First-principles data

The (11-20) facet of InBiSe2 (space group R3m) (8.4 Å thin film) was studied in PBEsol, where its calculated min. direct gap equals 0.927 eV.

Within HSE12s, In2S3 (space group R-3c) is found to have a calculated min. direct gap of 1.793 eV. In the lab, In2S3 (β, I41/amd) shows a smallest direct gap of 2.0 eV (300 K, optical).

Within PBEsol, the (100) surface of Al2O3 (space group Cmc21) (19.4 Å film) is found to have a calculated min. direct gap of 1.846 eV. When bulk Al2O3 (α (sapphire), R-3c) is measured, the band gap is 8.8 eV.

Within HSE06, the (100) facet of KAg2SbSe4 (space group I-42m) (10.5 Å thin film) (remark: doubtful: the cells may differ in a second way, such as a distortion that only some of them made, so their differences needn't come from the stated change) is found to have a calculated min. direct gap of 1.673 eV.

Within r²SCAN+D3(BJ), the (001) facet of CaTiF6 (space group Fm-3m) (16.5 Å thin film) is found to have a calculated min. direct gap of 5.258 eV.

Within HSE06+D3, Y2CBr2 (space group R-3m) is found to have a calculated min. direct gap of 1.697 eV and a hole effective mass (harmonic mean over directions) of 0.919 m0.

Within HSE06, Sr2CdO3 (space group Immm) is found to have a calculated min. direct gap of 3.557 eV.

Within HSE06, ordered AlP0.2Sb0.8 (space group R3m) is found to have a calculated min. direct gap of 0.941 eV.

The (11-20) facet of InAl2NAs2 (space group P3m1) (3.9 Å thin film) was studied in HSE06, where its calculated min. direct gap equals 2.401 eV.

Within r²SCAN+rVV10, the (010) facet of K2CaSn2S4 (space group C2/m) (4.0 Å thin film) is found to have a calculated min. direct gap of 1.618 eV.

The (001) facet of KGeTe3 (space group P-1) (19.6 Å thin film) was studied in HSE06, where its calculated min. direct gap equals 0.414 eV.

Ga2SnTe (space group I-42d) was studied in r²SCAN, where its calculated min. direct gap equals 0.282 eV.